Simulation summary

In4Al2P3As3 (P3m1) was studied in r2SCAN, where its enthalpy of formation equals -0.5 eV per atom.